* La2FeAuN (P4/mmm, #123): r2SCAN meta-GGA theoretical energy band gap 0.0 eV
* Y4CoAg (F-43m): r2SCAN meta-GGA mean Bader charge on yttrium atoms 1.10 e, mean Bader charge on cobalt atoms -2.51 e, mean Bader charge on silver atoms -1.56 e
* CsYS4 (P4/nbm, #125): r2SCAN+rVV10 mean Bader charge on cesium atoms 0.81 e, mean Bader charge on yttrium atoms 2.00 e, mean Bader charge on sulfur atoms -0.70 e
* HgNpVI6 (P312, #149): r2SCAN+U+rVV10 magnetic moment 0.7 μB/atom